Simulation summary

1. clean Cu(111), reaction Ru(tmm)(CO)3 → Ru(tmm)(CO)2* + CO* (Ru(tmm)(CO)3 = tricarbonyl(trimethylenemethane)ruthenium) at a full inhibitor layer of isopropanol (bound by iPrOH → C3H7O* + ½ H2; 3.4 per nm²), simulation cell cross-section 1.48 nm²: rev-vdW-DF2//r2SCAN+rVV10 (remark: not checked against measurements; the inhibitors move aside, over an unknown barrier; the top may be a constrained point on the way into the layer) ΔETS (vs. separated reactants) 1.05 eV, transition-state energy difference between the inhibited and uninhibited surfaces (inhibited − uninhibited, each at its best site) 1.10 eV
2. amorphous HfO2 surface bearing 6.7 OH groups per nm², reaction SiMe2(nOct)(NMe2) → SiMe2(nOct)* + NMe2* (SiMe2(nOct)(NMe2) = (dimethylamino)dimethyl(octyl)silane), simulation cell cross-section 2.39 nm²: optB88-vdW//r2SCAN+rVV10 (remark: r2SCAN+rVV10 missed its lab check on barriers; one patch of a glass that a learned potential made) ΔETS (vs. separated reactants) -0.52 eV
3. bare Ru(0001), reaction Ru(tmm)(CO)3 → C7H5O3Ru* + H* (by C-H scission; Ru(tmm)(CO)3 = tricarbonyl(trimethylenemethane)ruthenium) at a full inhibitor layer of butyl(dimethylamino)dimethylsilane (bound by SiMe2(nBu)(NMe2) → SiC8H20N* + ½ H2; 1.9 per nm²), 1.57 nm² cell: optB88-vdW//r2SCAN+rVV10 (remark: not checked against measurements; a higher saddle may lie on the way; the inhibitors move aside, over an unknown barrier; the top may be a constrained point on the way into the layer) ΔETS (vs. separated reactants) -0.37 eV, transition-state energy difference between the inhibited and uninhibited surfaces (inhibited − uninhibited, each at its best site) 2.35 eV